Computed values

ZrMg (space group Pm-3m)
functional: PET-OMAD-S (machine-learned potential)
B$_0$: 69 GPa